Calculated properties

crystal, space group, system, method, remark, result
tetragonal MgMnSe2, "P4/nmm, #129", (4+4) SL, PBEsol+DMFT, not the ground state, largest long-lived d-shell local moment in the paramagnetic state 4.814 μ_B; largest instantaneous d-shell magnetic moment 4.833 μ_B
trigonal TaNbIr6, "P-3m1, #164", (2+2) SL, PBEsol+DMFT, -, largest long-lived d-shell local moment in the paramagnetic state 0.000 μ_B; largest instantaneous d-shell magnetic moment 1.700 μ_B; quasiparticle mass enhancement 1.004
inverse Heusler Mn2CoSi, F-43m, -, PBEsol+DMFT, -, largest long-lived d-shell local moment in the paramagnetic state 2.626 μ_B; largest instantaneous d-shell magnetic moment 2.989 μ_B
3R-NbSe2, -, -, PBEsol+DMFT, -, largest long-lived d-shell local moment in the paramagnetic state 0.272 μ_B; largest instantaneous d-shell magnetic moment 1.713 μ_B; quasiparticle mass enhancement 1.190
monoclinic Sr2Fe2BiAsN, "Cm, #8", (1+1) SL, PBEsol+DMFT, not the ground state, largest long-lived d-shell local moment in the paramagnetic state 0.769 μ_B; largest instantaneous d-shell magnetic moment 1.985 μ_B; quasiparticle mass enhancement 1.753
tetragonal Mn2Co4AlGe, "P4/nmm, #129", (2+2) SL, PBEsol+DMFT, -, largest long-lived d-shell local moment in the paramagnetic state 3.333 μ_B; largest instantaneous d-shell magnetic moment 3.528 μ_B
CsTlNiSe2, Imm2, -, PBEsol+DMFT, -, largest long-lived d-shell local moment in the paramagnetic state 0.035 μ_B; largest instantaneous d-shell magnetic moment 0.967 μ_B
tetragonal Zr2Rh, "I4/mmm, #139", -, PBEsol+DMFT, -, largest long-lived d-shell local moment in the paramagnetic state 0.071 μ_B; largest instantaneous d-shell magnetic moment 1.224 μ_B; quasiparticle mass enhancement 1.047
orthorhombic BaCoRhAsP, "C222, #21", (1+1) SL, PBEsol+DMFT, -, largest long-lived d-shell local moment in the paramagnetic state 0.322 μ_B; largest instantaneous d-shell magnetic moment 1.447 μ_B; quasiparticle mass enhancement 1.297
tetragonal Mn2B, "I4/mcm, #140", -, PBEsol+DMFT, -, largest long-lived d-shell local moment in the paramagnetic state 0.354 μ_B; largest instantaneous d-shell magnetic moment 1.973 μ_B; quasiparticle mass enhancement 1.461
cubic LiCoIrSi, "F-43m, #216", (1+1) SL, PBEsol+DMFT, -, largest long-lived d-shell local moment in the paramagnetic state 0.112 μ_B; largest instantaneous d-shell magnetic moment 1.347 μ_B; quasiparticle mass enhancement 1.273
tetragonal SmSc2Pd3, "P4/mmm, #123", -, PBEsol+DMFT, -, largest long-lived d-shell local moment in the paramagnetic state 0.000 μ_B; largest instantaneous d-shell magnetic moment 0.751 μ_B; quasiparticle mass enhancement 1.005
monoclinic FeCoC, "P2/m, #10", (1+1) SL, PBEsol+DMFT, -, largest long-lived d-shell local moment in the paramagnetic state 0.778 μ_B; largest instantaneous d-shell magnetic moment 1.890 μ_B; quasiparticle mass enhancement 1.906
tetragonal VCrPt2, "P4/mmm, #123", (3+3) SL, PBEsol+DMFT, -, largest long-lived d-shell local moment in the paramagnetic state 2.134 μ_B; largest instantaneous d-shell magnetic moment 2.867 μ_B
Ir3Co, I4/mmm, -, PBEsol+DMFT, -, largest long-lived d-shell local moment in the paramagnetic state 0.499 μ_B; largest instantaneous d-shell magnetic moment 1.563 μ_B; quasiparticle mass enhancement 1.331
B2 MoW, "Pm-3m, #221", (1+1) SL, PBEsol+DMFT, -, largest long-lived d-shell local moment in the paramagnetic state 0.035 μ_B; largest instantaneous d-shell magnetic moment 1.713 μ_B
cubic TaNbCr4, "F-43m, #216", -, PBEsol+DMFT, -, largest long-lived d-shell local moment in the paramagnetic state 0.217 μ_B; largest instantaneous d-shell magnetic moment 1.985 μ_B; quasiparticle mass enhancement 1.238
AuRhO2, R-3m, -, PBEsol+DMFT, -, largest long-lived d-shell local moment in the paramagnetic state 0.018 μ_B; largest instantaneous d-shell magnetic moment 1.010 μ_B
cubic Nb3Zn, "Pm-3n, #223", -, PBEsol+DMFT, -, largest long-lived d-shell local moment in the paramagnetic state 0.193 μ_B; largest instantaneous d-shell magnetic moment 1.758 μ_B; quasiparticle mass enhancement 1.151
tetragonal ZrTaV2GeSi, "P4mm, #99", (1+1) SL, PBEsol+DMFT, -, largest long-lived d-shell local moment in the paramagnetic state 0.146 μ_B; largest instantaneous d-shell magnetic moment 1.821 μ_B; quasiparticle mass enhancement 1.128
tetragonal MnCoFe2Al8, "P4/mmm, #123", (1+1) SL, PBEsol+DMFT, -, largest long-lived d-shell local moment in the paramagnetic state 0.992 μ_B; largest instantaneous d-shell magnetic moment 2.054 μ_B; quasiparticle mass enhancement 1.969
cubic perovskite CaNbO3, Pm-3m, -, PBEsol+DMFT, -, largest long-lived d-shell local moment in the paramagnetic state 0.181 μ_B; largest instantaneous d-shell magnetic moment 1.489 μ_B; quasiparticle mass enhancement 1.205
Ti2AgAu, Pmm2, 3 + 3 superlattice, PBEsol+DMFT, -, largest long-lived d-shell local moment in the paramagnetic state 0.680 μ_B; largest instantaneous d-shell magnetic moment 1.797 μ_B; quasiparticle mass enhancement 1.649
Fe2CoAl2Ga2, Fmmm, 1 + 1 superlattice, PBEsol+DMFT, -, largest long-lived d-shell local moment in the paramagnetic state 0.282 μ_B; largest instantaneous d-shell magnetic moment 1.686 μ_B; quasiparticle mass enhancement 1.420
monoclinic SrCaVO3, "P2/m, #10", (1+1) SL, PBEsol+DMFT, not the ground state, largest long-lived d-shell local moment in the paramagnetic state 2.929 μ_B; largest instantaneous d-shell magnetic moment 3.005 μ_B
MgCoPtIn, P4/mmm, 1 + 1 superlattice, PBEsol+DMFT, -, largest long-lived d-shell local moment in the paramagnetic state 0.386 μ_B; largest instantaneous d-shell magnetic moment 1.375 μ_B; quasiparticle mass enhancement 1.570
Cu3Au-type TiZn3, -, -, PBEsol+DMFT, -, largest long-lived d-shell local moment in the paramagnetic state 0.483 μ_B; largest instantaneous d-shell magnetic moment 1.841 μ_B; quasiparticle mass enhancement 1.329
orthorhombic MoWCo8Pt2, "Pmn2_1, #31", (2+2) SL, PBEsol+DMFT, -, largest long-lived d-shell local moment in the paramagnetic state 0.558 μ_B; largest instantaneous d-shell magnetic moment 1.821 μ_B; quasiparticle mass enhancement 1.774
hexagonal Fe2Co2PtNi, "P6mm, #183", (1+1) SL, PBEsol+DMFT, -, largest long-lived d-shell local moment in the paramagnetic state 1.984 μ_B; largest instantaneous d-shell magnetic moment 2.464 μ_B
trigonal HfNiCuAl, "P-3m1, #164", -, PBEsol+DMFT, -, largest long-lived d-shell local moment in the paramagnetic state 0.039 μ_B; largest instantaneous d-shell magnetic moment 1.020 μ_B; quasiparticle mass enhancement 1.076
tetragonal Co2PtAl3, "P4/mmm, #123", -, PBEsol+DMFT, -, largest long-lived d-shell local moment in the paramagnetic state 0.129 μ_B; largest instantaneous d-shell magnetic moment 1.317 μ_B; quasiparticle mass enhancement 1.266
tetragonal Mo2CoNi, "I4/mmm, #139", -, PBEsol+DMFT, -, largest long-lived d-shell local moment in the paramagnetic state 0.444 μ_B; largest instantaneous d-shell magnetic moment 1.753 μ_B; quasiparticle mass enhancement 1.575